Formula & Symmetry & System & Functional & ε$_{inf}$ & experiment \\
\hline
lithium tetraborate (Li$_{2}$B$_{4}$O$_{7}$) & #110 & - & r2SCAN0 & 2.42 & - \\
Sr$_{5}$Nb$_{4}$O$_{15}$ & #165 & - & DFT-PBEsol & 4.95 & - \\
wolframite-type MnMoO4 & P2/c & - & PBE+U & 5.70 & - \\
sodium tungstate (Na$_{2}$WO$_{4}$) & #227 & - & revPBE & 2.70 & - \\
rock salt calcium oxide & #225 & - & DFT (LDA) & 3.88 & electronic permittivity = 3.3 (rock-salt) \\
BaNd$_{2}$ZnO$_{5}$ & #140 & - & r2SCAN+D3 & 4.45 & - \\
rock-salt RbCl & Fm-3m & on the r2SCAN+rVV10 structure & DFT-r2SCAN & 2.28 & electronic permittivity = 2.2 (NaCl type, infrared reflectivity oscillator fit) \\
phenakite-type lithium molybdate & - & - & RPBE & 2.71 & - \\
NbSbO4 & Pna21 & - & revPBE+D3 & 6.24 & - \\
silver iodide (AgI) & #216 & - & DFT-PBE & 5.12 & electronic permittivity = 4.9 (zincblende) \\
scheelite-type potassium periodate & - & - & DFT-HSE06 & 2.45 & - \\
monoclinic bismuth manganite & #15 & - & BLYP & 8.71 & - \\